Ti3Fe2Pd in No. 123 by EAM (force field) => Hill shear modulus 38.72 GPa, aggregate Young's modulus Y (VRH) 106.1 GPa, C11 165.4 GPa, C12 116.7 GPa, C13 131.8 GPa, C33 140.2 GPa